Computed values

crystal; system; functional; remark; result
polar orthorhombic (Pca21) ZrO2 with La on 12.5% of the cation sites and Mo on 6.25% of the cation sites; at zero stress, single quasirandom Zr26La4Mo2O64 supercell without domain walls, tensor axes: 1 long axis, 3 along P (P = 0 in fluorite); PBEsol; not checked against measurements; "elastic tensor component C11 262 GPa; elastic tensor component C22 315 GPa; elastic tensor component C33 317 GPa; elastic tensor component C23 121 GPa; elastic tensor component C13 93 GPa; elastic tensor component C12 112 GPa"
polar orthorhombic (Pca21) ZrO2 with La on 9.38% of the cation sites and V on 9.38% of the cation sites; at zero stress, single quasirandom Zr26La3V3O64 supercell without domain walls, tensor axes: 1 long axis, 3 along P (P = 0 in fluorite); r2SCAN+rVV10; "not checked against measurements; the polar phase is strongly distorted"; "elastic tensor component C11 209 GPa; elastic tensor component C22 299 GPa; elastic tensor component C33 331 GPa; elastic tensor component C23 119 GPa; elastic tensor component C13 78 GPa; elastic tensor component C12 80 GPa"
Cd-substituted wurtzite ZnS (4.17% cation-site substitution); 0 GPa, Zn46Cd2S48 quasirandom supercell, single configuration, one polar domain; HSE06; not checked against measurements; "elastic tensor component C11 120 GPa; elastic tensor component C12 56 GPa; elastic tensor component C13 43 GPa; elastic tensor component C33 140 GPa; elastic tensor component C44 28 GPa"
polar orthorhombic (Pca21) HfO2 with Y on 3.12% of the cation sites and V on 3.12% of the cation sites; at zero stress, single quasirandom Hf30YVO64 supercell without domain walls, tensor axes: 1 long axis, 3 along P (P = 0 in fluorite); HSE06; not checked against measurements; "elastic tensor component C11 300 GPa; elastic tensor component C22 397 GPa; elastic tensor component C33 391 GPa; elastic tensor component C23 125 GPa; elastic tensor component C13 82 GPa; elastic tensor component C12 115 GPa"
polar orthorhombic (Pca21) HfO2 with C on 1.56% of the anion sites and compensating vacancies on 1.56% of the O sites; stress-free, Hf32CO62 cell, single domain, axis 1 the long one and 3 along the polarization as counted from fluorite; PBEsol; not checked against measurements; "elastic tensor component C11 375 GPa; elastic tensor component C22 407 GPa; elastic tensor component C33 405 GPa; elastic tensor component C23 137 GPa; elastic tensor component C13 120 GPa; elastic tensor component C12 149 GPa"
polar orthorhombic (Pca21) HfO2 with Y on 12.5% of the cation sites and compensating vacancies on 3.12% of the O sites, with the dopants filling adjacent cation planes in turn, normal to the polar phase's b axis; stress-free, Hf28Y4O62 cell, single domain, axis 1 the long one and 3 along the polarization as counted from fluorite; r2SCAN+rVV10; not checked against measurements; "elastic tensor component C11 365 GPa; elastic tensor component C22 389 GPa; elastic tensor component C33 388 GPa; elastic tensor component C23 128 GPa; elastic tensor component C13 112 GPa; elastic tensor component C12 142 GPa"
polar orthorhombic (Pca21) Hf0.5Zr0.5O2 with Zn on 6.25% of the cation sites and W on 6.25% of the cation sites; at zero stress, single quasirandom Hf14Zr14Zn2W2O64 supercell without domain walls, tensor axes: 1 long axis, 3 along P (P = 0 in fluorite); r²SCAN; not checked against measurements; "elastic tensor component C11 302 GPa; elastic tensor component C22 371 GPa; elastic tensor component C33 370 GPa; elastic tensor component C23 122 GPa; elastic tensor component C13 86 GPa; elastic tensor component C12 115 GPa"
Zn-W co-doped wurtzite GaN with 37.5% Zn and 12.5% W on the cation sites; 0 GPa, Ga24Zn18W6N48 quasirandom supercell, single configuration, one polar domain; HSE06; not checked against measurements; "elastic tensor component C11 263 GPa; elastic tensor component C12 111 GPa; elastic tensor component C13 82 GPa; elastic tensor component C33 232 GPa; elastic tensor component C44 67 GPa"
scandium-doped Hf0.25Zr0.75O2 in the polar Pca2_1 phase, Sc on 12.5% of cation sites with compensating V_O on 3.12% of O sites; at zero stress, single quasirandom Zr21Hf7Sc4O62 supercell without domain walls, tensor axes: 1 long axis, 3 along P (P = 0 in fluorite); LDA; "not checked against measurements; the polar phase is strongly distorted"; "elastic tensor component C11 344 GPa; elastic tensor component C22 417 GPa; elastic tensor component C33 423 GPa; elastic tensor component C23 144 GPa; elastic tensor component C13 116 GPa; elastic tensor component C12 147 GPa"